{"compound": "ScInAl2O6 (scandium indium aluminum oxide)", "space_group": "R3", "system": "V_Sc⁰, 40-atom cell", "method": "DFT-LDA", "net spin magnetization integrated over the cell [μB]": 3, "maximum spin magnetic moment on a single atom [μB]": 0.477}
{"compound": "SnSiO4", "space_group": "C2221", "system": "V_Sn⁰, 24-atom cell", "method": "GGA-PBEsol", "net spin magnetization integrated over the cell [μB]": 4, "maximum spin magnetic moment on a single atom [μB]": 0.636}
{"compound": "Al3As2Sb", "space_group": "Imm2", "system": "Sn_Sb, 1 in 5", "method": "PBE+D3(BJ)", "remark": "doubtful: the moment doesn't fit the electron count, so bands are partly filled on this k-mesh", "net spin magnetization integrated over the cell [μB]": 0.541, "maximum spin magnetic moment on a single atom [μB]": 0.165}
{"compound": "BaSr2Ti2SnO9", "space_group": "P3m1", "system": "Ti_Sr⁰ (site 1 of 2), 30-atom cell", "method": "SCAN", "net spin magnetization integrated over the cell [μB]": 2, "maximum spin magnetic moment on a single atom [μB]": 0.936}
{"compound": "Ga2SeS", "space_group": "P3m1", "system": "Zn_Ga (site 4 of 8), 12.5% Zn", "method": "DFT-LDA", "remark": "doubtful", "net spin magnetization integrated over the cell [μB]": 0.153, "maximum spin magnetic moment on a single atom [μB]": 0.048}
{"compound": "HfOS", "space_group": "P213", "system": "As substituting for S, 1 in 8", "method": "GGA-PBEsol", "net spin magnetization integrated over the cell [μB]": 0.999, "maximum spin magnetic moment on a single atom [μB]": 0.280}
{"compound": "Si3C5", "space_group": "P-43m", "system": "N substituting for Si, 1 in 12", "method": "r²SCAN0", "remark": "doubtful", "net spin magnetization integrated over the cell [μB]": 0.000, "maximum spin magnetic moment on a single atom [μB]": 0.000}
{"compound": "Al4Se3S", "space_group": "P3m1", "system": "Fe substituting for Al (site 2 of 4), 1 in 16", "method": "vdW-DF-cx", "remark": "doubtful", "net spin magnetization integrated over the cell [μB]": 3}
{"compound": "Hf3ZrO8 (hafnium zirconium oxide)", "space_group": "Amm2", "system": "Y_Hf (site 1 of 2), 1 in 6", "method": "r²SCAN", "net spin magnetization integrated over the cell [μB]": 1, "maximum spin magnetic moment on a single atom [μB]": 0.435}
{"compound": "GaAlN2 (gallium aluminum nitride)", "space_group": "R3m", "system": "Sn_Ga (site 2 of 4), 25% Sn", "method": "GGA-PBEsol", "remark": "doubtful: the moment doesn't fit the electron count, so bands are partly filled on this k-mesh", "net spin magnetization integrated over the cell [μB]": 0.506, "maximum spin magnetic moment on a single atom [μB]": 0.102}
{"compound": "2H-molybdenum(IV) sulfide", "space_group": "P63/mmc", "system": "V_Mo⁰, 24-atom cell", "method": "PBE+D3(BJ)", "remark": "doubtful: the moment doesn't fit the electron count, so bands are partly filled on this k-mesh", "net spin magnetization integrated over the cell [μB]": 1.84, "maximum spin magnetic moment on a single atom [μB]": 0.243}
{"compound": "ZnAl2S4", "space_group": "Fd-3m", "system": "neutral Zn vacancy, 28-atom cell", "method": "optB88-vdW", "remark": "doubtful: the moment doesn't fit the electron count, so bands are partly filled on this k-mesh", "net spin magnetization integrated over the cell [μB]": 0.564, "maximum spin magnetic moment on a single atom [μB]": 0.086}